- gaseous GeClI3⁺, doublet, cation of: chlorotriiodogermane: ωB97X-D3(BJ) largest I-Ge-I angle 117 degrees